When F on Te's site in Cd4TeSeS2 in I-42m (in the growth that favours it most) is calculated with r2SCAN+rVV10 with HSE06 band edges, the formation energy (EF = Eg/2) is 0.67 eV.